crystal & symmetry & method & density of states within about 0.2 eV of the Fermi level [states/eV per atom] \\
\hline
La$_2$RuAlO$_6$ & P4/mmm, No. 123 & PBE & 0.354 \\